Crystal; Symmetry; Method; Result
rhombohedral Li₈O₆Th; R3̄; DFT (r2SCAN); "electric field gradient V_zz at Th -42.7 ×10²¹ V/m²; Th quadrupolar asymmetry parameter η_Q 0.00; unsigned quadrupole coupling constant (QCC) of Th 3211 MHz; highest-frequency Th NQR line 963 MHz; electric field gradient V_zz at O -2.65 ×10²¹ V/m²; O quadrupolar asymmetry parameter η_Q 0.27"
monoclinic Au₂Pd₄Pt₃; C2/m; DFT (r2SCAN); "average Bader volume of Pd 14.6 Å^3; average Bader volume of Pt 16.8 Å^3; average Bader volume of Au 16.1 Å^3"
monoclinic CuLa₂O₆Pt; P2₁/m; DFT (r2SCAN); "elastic stiffness C11 302 GPa; elastic stiffness C12 97.6 GPa; elastic stiffness C13 105 GPa; elastic stiffness C22 314 GPa; elastic stiffness C23 104 GPa; elastic stiffness C33 223 GPa"
monoclinic AlMn₂Pd₃; P2/m; DFT (r2SCAN); "G 54.2 GPa; E 145 GPa; Poisson's ratio 0.34; ρ 8.67 g/cm³; bulk modulus 145 GPa; universal elastic anisotropy (A_U) 2.6"